DFT results

| formula | space group | system | functional | remark | result |
|---|---|---|---|---|---|
| electron-induced dipolar dissociation of gaseous CClBrI2 into I⁻ and CClBrI⁺ | - | - | PBE0-D3(BJ)//ωB97X-D3(BJ) | not checked against measurements | thermodynamic threshold energy at 0 K 6.32 eV |
| ScAl7N8 | Cm | interstitial C, an ordered alloy | DFT-r2SCAN | the spin is unsure; a lower state may be missing | no. of unpaired e⁻ (charge -2) 0.0; C site-projected magnetic moment inside the PAW augmentation sphere, defect charge +3 0.34 μB; C site-projected magnetic moment inside the PAW augmentation sphere, defect charge +1 0.19 μB; C site-projected magnetic moment inside the PAW augmentation sphere, defect charge 0 0.53 μB; C site-projected magnetic moment inside the PAW augmentation sphere, defect charge -1 0.12 μB |
| bare m-ZrO2(-111) surface | - | surface Zr atom (bonded to 6 O, and to Cl of the adsorbate; 1.4 Å below the adsorbate-free surface's top heavy atom; one of 4 alike) beside the adsorbed product of the step HfCl3* → HfCl2* + Cl* (earlier: HfCl4 dissociates at its bond to Cl), coverage 0.75 × 10¹⁴ cm⁻² | r2SCAN+rVV10 | the product may have lower forms | smallest bond length d(Zr–O) 2.02 Å; maximum bond distance r_max(Zr–O) 2.27 Å; Zr–Cl bond length to the adsorbate 2.80 Å |
| an interstitial N2 molecule in amorphous In-Ga-Zn oxide (In:Ga:Zn = 1:4:1) | - | at a site beside a void where it rests at charge 0 as an N2 molecule, with N bonded to no metal, and N bonded to no metal, Fermi level at the conduction band minimum, against N2 gas | HISS | a learned potential made the glass; not checked against measurements; without dispersion; one site in one model | E^f (q = 0) 1.60 eV |
| regular Al-O bond near the interface of Al2O3 on Al0.25Ga0.75N(0001) | - | 1.6 Å into the amorphous Al2O3 from interface 1, the Ga face, (0001), of Al0.25Ga0.75N against Al2O3, total charge 0, reaction: among the atoms of Al-O + HF, a step that breaks O-Al, Al-F, O-H and Al-F and forms O-H, O-Al, Al-F and Al-F | r2SCAN+rVV10 | one path at one site in one model; not checked against measurements | E_IS relative to neutral site + HF(g) -1.27 eV; energy of the final state with respect to the neutral site plus free HF 0.91 eV |
| one N2 molecule on free-standing graphene with a ten-atom hole (two fused rings) whose 8 rim atoms each carry one H | - | at the transition state for passing through | r2SCAN+rVV10 | - | centre-of-mass distance to the sheet's mid-plane 0.02 Å; lateral offset d_∥ of the centre of mass relative to the defect centre 0.01 Å; acute angle between the molecule's axis and the sheet's normal 25 degrees; Bader net charge Q_mol on the molecule -0.01 e; minimum N(molecule)–H(membrane) separation 2.41 Å; N-N bond length in the molecule 1.099 Å |
| a layer of atomic N on the Ru(0001) surface | - | 10.5 N atoms/nm² | rev-vdW-DF2 | this method missed its lab check on pure metals; metastable, as a structure with two adatoms bonded lies lower | mean adsorption energy per N atom (N taken from gaseous NH3 minus 3/2 H2, negative if exothermic) 0.45 eV |
| NaIrO3 | Cmcm | r2SCAN structure, axes a < c < b | DFT-PBEsol | - | ρ₀λ product along a (constant mean free path approximation) 8.52 ×10⁻¹⁶ Ω m²; b-axis ρ₀λ figure of merit in the constant-mean-free-path approximation 654 ×10⁻¹⁶ Ω m²; ρλ along the c axis at constant λ 14.6 ×10⁻¹⁶ Ω m²; resistivity times electron mean free path (same λ for all states, from the directional mean of the conductivity) 16.0 ×10⁻¹⁶ Ω m² |
| amorphous InGaZnO4 | - | O atom (bonded to 2 Ga and 1 Zn; 3.46 Å from the defect) at an O vacancy (charge 0; the missing O was bonded to 1 Ga and 2 Zn; nearest metals Zn at 1.6 Å, Ga at 1.7 Å, Zn at 1.8 Å, Zn at 2.7 Å and Zn at 3.3 Å) | LAK on r2SCAN geometries | such values missed their lab check; a learned potential made the glass | nuclear quadrupole coupling constant C_Q of ¹⁷O 4.40 MHz |
| gaseous MoMeF4 | - | name: tetrafluoro(methyl)molybdenum | ωB97M-V//ωB97X-D3(BJ) | - | Mo(4d) character of the hole left by vertical ionisation 69 %; F(2p) character of the hole left by vertical ionisation 23 %; proportion of the orbital vacated on vertical ionisation lying outside the occupied shells of the free atoms 4 %; r.m.s. radius of the orbital that loses an electron on vertical ionisation 1.3 Å |
| W-doped m-HfO2 (space group P21/c), 12.5% W and 6.25% charge-compensating vacancies on the cation sites | - | zero external stress, random alloy modelled by one Hf26W4O64 SQS | DFT-HSE06 | not checked against measurements | average ion-clamped dielectric constant ε_∞ 4.34 |
| the gas-phase reaction Al(CH3O)(CH3)2 → Al(CH3O) + C2H6 | - | - | optB88-vdW//PBE0-D3(BJ) | not checked against measurements | reaction enthalpy at 298 K 93.8 kJ mol⁻¹ |
| Si0.5Ge0.5(100), with OH on each dimer's Si and H on its Ge, on alternate sides of the row | - | butanethiol adsorbed, lateral cell area: 1.22 nm² | transition-state theory on HSE06-D3(BJ)//r2SCAN+rVV10 | not checked against measurements; one random arrangement of the alloy | molecular desorption activation energy from the local Arrhenius slope at 250 °C 0.63 eV; log10 of the molecular desorption rate constant in s⁻¹ at 150 °C 9.7; log10 of the molecular desorption rate constant in s⁻¹ at 250 °C 11.2; log10 of the molecular desorption rate constant in s⁻¹ at 350 °C 12.2; log10 of the molecular desorption rate constant in s⁻¹ at 450 °C 12.8 |
| C2H6 on Al/Rh-terminated RhAl(110) | - | - | detailed balance with unit sticking on optB88-vdW//rev-vdW-DF2 | the same calculation in rev-vdW-DF2 missed its lab check on binding energies | log10(k_d/s⁻¹) for desorption at 200 °C 11.4; log10(k_d/s⁻¹) for desorption at 300 °C 11.7; log10(k_d/s⁻¹) for desorption at 400 °C 12.0 |
| adsorbed IrH(PF3)4 on Ir(111) | - | - | r2SCAN+rVV10//rev-vdW-DF2 | the same calculation in rev-vdW-DF2 missed its lab check; some starts fell apart, so it may be short-lived | E_ads (negative if bound) -0.96 eV; E_form using solid Ir and HF, PH3 and H2 gases as references -9.59 eV |
| thermal ALD of rhodium on Rh(111) with [RhCl(PF3)2]2 as the precursor and B2H6 as the co-reactant | - | doses: 10 Pa for 2 s then 100 Pa for 10 s, with 5 s purges | a mean-field microkinetic model on optB88-vdW//rev-vdW-DF2 (worse than guessing on published processes) | this model missed its lab check; saturation is unsure, as dense layers rebuild the surface | T_min of the ALD window (scan range 50–400 °C) 75 °C; highest temperature of the ALD window, scanned from 50 to 400 °C 150 °C |
| aluminum nitride | - | silicon at the aluminum position adjacent to a native nitrogen interstitial, lowest-energy configuration for each charge state | DD-r2SCAN | the pair may not be bound; not checked against measurements | E(2+/+) - E_VBM 1.81 eV; ∂(ε(+2/+1) − E_VBM)/∂P -12 meV/GPa; pressure coefficient of E_C − ε(+2/+1) 56 meV/GPa |
| the reaction SiH2CH3* → CH3* + SiH2* on Ni(111) | - | - | rev-vdW-DF2 | not checked against measurements | reaction energy E_rxn, non-interacting separate adsorbates 0.44 eV |
| gaseous Ga(CH2SiMe3)Cl2 | - | name: dichloro(trimethylsilylmethyl)gallium | binary-encounter-Bethe (BEB) theory on Hartree-Fock orbitals with an ωB97M-V threshold | not checked against measurements | total electron impact ionisation cross-section at 12 eV 0.234 Å²; total electron impact ionisation cross-section at 15 eV 2.27 Å²; total electron impact ionisation cross-section at 20 eV 7.67 Å²; total electron impact ionisation cross-section at 30 eV 15.2 Å²; total electron impact ionisation cross-section at 50 eV 21.3 Å²; total electron impact ionisation cross-section at 70 eV 22.6 Å² |
| gaseous Al(NCO)2 | - | name: bis(isocyanato)aluminium | binary-encounter-Bethe (BEB) theory on Hartree-Fock orbitals with an ωB97M-V threshold | not checked against measurements | total electron impact ionisation cross-section at 10 eV 0.186 Å²; total electron impact ionisation cross-section at 12 eV 0.434 Å²; total electron impact ionisation cross-section at 15 eV 1.33 Å²; total electron impact ionisation cross-section at 20 eV 3.04 Å²; total electron impact ionisation cross-section at 30 eV 6.33 Å²; total electron impact ionisation cross-section at 50 eV 9.37 Å² |
| substitutional Sc on the Mo site in freestanding 2H-MoTe2 monolayer | - | - | rev-vdW-DF2 | a lower bound, as the guest's own compounds aren't counted; not checked against measurements | neutral-state formation energy at Mo-rich chemical potentials, with hexagonal close-packed scandium as the Sc source -0.48 eV; neutral-state formation energy at Te-rich chemical potentials, with hexagonal close-packed scandium as the Sc source -1.01 eV |
| the gas-phase reaction CoHF → Co + HF | - | - | transition-state theory on r2SCAN-D4//PBE0-D3(BJ) | not checked against measurements | log10(k∞/s⁻¹) at 200 °C -7.5; log10(k∞/s⁻¹) at 300 °C -3.7; log10(k∞/s⁻¹) at 400 °C -1.1 |
| the reaction MoO(OH)* → MoO* + OH* on Mo(321) | - | - | RPBE//rev-vdW-DF2 | this method puts whole depositions too far uphill | reaction energy E_rxn, non-interacting separate adsorbates -0.57 eV |
| a-InGaZnO (In:Ga:Zn = 3:1:2) | - | O atom (bonded to 1 In, 1 Ga and 1 Zn; to 2 In, 1 Ga and 1 Zn without the defect; 3.10 Å from the defect) at an O vacancy holding two H (charge 0; as two H on metals; the missing O was bonded to 1 In, 1 Ga and 2 Zn; nearest metals Zn at 1.9 Å, Ga at 1.9 Å, Zn at 2.2 Å, In at 2.8 Å and Ga at 3.4 Å) | LAK on r2SCAN geometries | such values missed their lab check; a learned potential made the glass | nuclear quadrupole coupling constant C_Q of ¹⁷O 3.74 MHz |
| gas-phase abstraction Co(tmeda)Cl2 + SiH3 → Co(tmeda)Cl + SiH3Cl | - | tmeda: tetramethylethylenediamine | transition-state theory with Eckart tunneling on ωB97M-V//ωB97X-D3(BJ) | not checked against measurements; in ωB97M-V at 300 °C it's limited by collisions, so only an upper bound; overstated, as the saddle lies below the reactants | base-10 logarithm of the limiting high-pressure rate constant k_∞ in cm³ molecule⁻¹ s⁻¹ at 100 °C -9.4; base-10 logarithm of the limiting high-pressure rate constant k_∞ in cm³ molecule⁻¹ s⁻¹ at 200 °C -9.3; base-10 logarithm of the limiting high-pressure rate constant k_∞ in cm³ molecule⁻¹ s⁻¹ at 300 °C -9.4; base-10 logarithm of the limiting high-pressure rate constant k_∞ in cm³ molecule⁻¹ s⁻¹ at 400 °C -9.9 |
| amorphous SiO2 with 4.1 OH per nm² | - | reaction O-H* + Ru(tmm)(CO)3 → O-Ru(CO)3(tmm·H)* (Ru(tmm)(CO)3 = tricarbonyl(trimethylenemethane)ruthenium) at a full inhibitor layer of (dimethylamino)trimethylsilane (bound by SiMe3(NMe2) + H* → SiC3H9* + C2H7N; 2.8 per nm²), 1.45 nm² cell, gas at 10 Pa | transition-state theory on HSE06-D3(BJ)//r2SCAN+rVV10 | not checked against measurements; an unconfirmed saddle; one patch of a glass that a learned potential made; the slab has a lower form; with estimated vibrations | activation energy of the reaction from the adsorbed state, from the local Arrhenius slope at 250 °C 3.00 eV; log10(k/s⁻¹) from the adsorbed state at 250 °C -17.0; log10 of the rate constant of the reverse reaction in s⁻¹ at 250 °C 5.6; lg(r_f / s⁻¹) per site, reverse reaction excluded, T = 250 °C -26.0 |
| gaseous W(CO)2⁺ | - | quartet, cation of: dicarbonyltungsten | PBE0-D3(BJ)//ωB97X-D3(BJ) | the doublet is spin-contaminated, so the true gap may differ much; a ground state's spin is unsure | ΔE_el(quartet → doublet) 0.60 eV |
| Al3Sc | Pm-3m | B on Al's site | LAK + defect scattering theory | not checked against measurements | specific residual resistivity (dilute limit) 6.63 μΩ cm per at.% |
| 3C-silicon carbide | - | Si vacancy, defect charge +2, concentration 1e20 cm⁻³, carrier-phonon scattering not included | r2SCAN + T-matrix and Boltzmann transport | this method missed its lab check on dopants that give free carriers; the defect's scattering is probably a little low; may not be converged in the phonon mesh; the change in the bonds probably reaches beyond the atoms calculated; rough, as its electronic state depends on the k-points; a lower structure may have been missed; this charge state may not be the stable one | lattice thermal conductivity suppression (1 − κ_L/κ_L,0) at 300 K 63 %; extra thermal resistivity at T = 300 K 3.3 m K/kW |
| HfZrO4 | Cmmm | interstitial P | DD-RSH-CAM | a lower state may be missing; a charge may not be stable; this method missed its lab check on levels | 0–0 transition energy for hole capture starting from charge state -4 5.65 eV; reorganisation energy λ for hole capture by a centre of charge -4 0.66 eV; mean energy of the phonons coupled to hole capture by a centre of charge -4 65 meV; lower bound on the Huang–Rhys factor S for hole capture in charge state -4 10.1; classical barrier ΔE_b for non-radiative hole capture in the -4 charge state 9.49 eV; PL band maximum ħω_max for radiative capture of a VBM hole in charge state -4 4.99 eV |
| mixed H/F-terminated Si(111), made from the one-H-per-top-Si-atom surface by replacing 5.2 H per nm² with F | - | removal of one surface atom as SiF2(g), lateral cell area of 1.15 nm² | r2SCAN+rVV10 | not checked against measurements; an upper bound | E_rem, lowest value among the sites found, any ligands sourced from the surface 5.35 eV |
| the gas-phase dissociative electron attachment e⁻ + C2H5Br → CH2Br + CH3⁻ | - | parent molecule: bromoethane | B2GP-PLYP-D3(BJ)//ωB97X-D3(BJ) | not checked against measurements | thermodynamic threshold energy at 0 K 3.78 eV |